1. LaMn₂Ga₂C (space group P4/mmm, No. 123): PBEsol+DMFT largest screened d-shell local moment in the paramagnetic phase 1.771 Bohr magnetons, largest instantaneous d-shell magnetic moment 2.578 Bohr magnetons, ratio of the quasiparticle effective mass to the band mass 3.811
2. Nb3Ge (space group Pm-3m): PBEsol+DMFT largest screened d-shell local moment in the paramagnetic phase 0.131 Bohr magnetons, largest instantaneous d-shell magnetic moment 1.702 Bohr magnetons, ratio of the quasiparticle effective mass to the band mass 1.118
3. CaCo₂Si₂ (space group I4/mmm, No. 139), under biaxial strain of -2.4% in the (001) plane: PBEsol+DMFT largest screened d-shell local moment in the paramagnetic phase 0.052 Bohr magnetons, largest instantaneous d-shell magnetic moment 1.337 Bohr magnetons, ratio of the quasiparticle effective mass to the band mass 1.187
4. FeCo₂GaC (space group P4/mmm, No. 123): PBEsol+DMFT largest screened d-shell local moment in the paramagnetic phase 0.747 Bohr magnetons, largest instantaneous d-shell magnetic moment 1.880 Bohr magnetons, ratio of the quasiparticle effective mass to the band mass 1.936
5. L21 NbCo₂Al, sheared by +1.5% between the [001] and [110] axes: PBEsol+DMFT largest screened d-shell local moment in the paramagnetic phase 0.572 Bohr magnetons, largest instantaneous d-shell magnetic moment 1.709 Bohr magnetons, ratio of the quasiparticle effective mass to the band mass 2.074
6. Ta₂MoAlN₂ (space group P4/nmm, No. 129): PBEsol+DMFT largest screened d-shell local moment in the paramagnetic phase 0.000 Bohr magnetons, largest instantaneous d-shell magnetic moment 1.708 Bohr magnetons, ratio of the quasiparticle effective mass to the band mass 1.024
7. CV2 (space group P-3m1): PBEsol+DMFT largest screened d-shell local moment in the paramagnetic phase 0.102 Bohr magnetons, largest instantaneous d-shell magnetic moment 1.770 Bohr magnetons, ratio of the quasiparticle effective mass to the band mass 1.206
8. Ca₂ZnRu₂ (space group C2/m, No. 12): PBEsol+DMFT largest screened d-shell local moment in the paramagnetic phase 0.081 Bohr magnetons, largest instantaneous d-shell magnetic moment 1.366 Bohr magnetons, ratio of the quasiparticle effective mass to the band mass 1.147
9. PrMn₂GeSi (space group I4mm, No. 107): PBEsol+DMFT largest screened d-shell local moment in the paramagnetic phase 2.017 Bohr magnetons, largest instantaneous d-shell magnetic moment 2.675 Bohr magnetons
10. YLaRu₂Sn₂ (space group P4mm, No. 99): PBEsol+DMFT largest screened d-shell local moment in the paramagnetic phase 0.059 Bohr magnetons, largest instantaneous d-shell magnetic moment 1.473 Bohr magnetons, ratio of the quasiparticle effective mass to the band mass 1.068
11. Cd₃Pt₆CoNi₂ (space group C2/m, No. 12): PBEsol+DMFT largest screened d-shell local moment in the paramagnetic phase 1.818 Bohr magnetons, largest instantaneous d-shell magnetic moment 1.984 Bohr magnetons
12. ZrTiTa₂Si₂ (space group P4mm, No. 99): PBEsol+DMFT largest screened d-shell local moment in the paramagnetic phase 0.127 Bohr magnetons, largest instantaneous d-shell magnetic moment 1.619 Bohr magnetons, ratio of the quasiparticle effective mass to the band mass 1.068
13. NiSi (space group Pmmn, No. 59): PBEsol+DMFT largest screened d-shell local moment in the paramagnetic phase 0.019 Bohr magnetons, largest instantaneous d-shell magnetic moment 0.968 Bohr magnetons, ratio of the quasiparticle effective mass to the band mass 1.114
14. TaNb₂Au₆ (space group R3̄m, No. 166), at p = 6 GPa: PBEsol+DMFT largest screened d-shell local moment in the paramagnetic phase 0.119 Bohr magnetons, largest instantaneous d-shell magnetic moment 1.759 Bohr magnetons, ratio of the quasiparticle effective mass to the band mass 1.079
15. Ti₃Mg₂ (space group R3̄m, No. 166), under biaxial strain of -0.8% in the (0001) plane: PBEsol+DMFT largest screened d-shell local moment in the paramagnetic phase 0.656 Bohr magnetons, largest instantaneous d-shell magnetic moment 1.846 Bohr magnetons, ratio of the quasiparticle effective mass to the band mass 1.491
16. LaRu₂SiAs (space group I4mm, No. 107), at p = 6 GPa: PBEsol+DMFT largest screened d-shell local moment in the paramagnetic phase 0.000 Bohr magnetons, largest instantaneous d-shell magnetic moment 1.443 Bohr magnetons, ratio of the quasiparticle effective mass to the band mass 1.077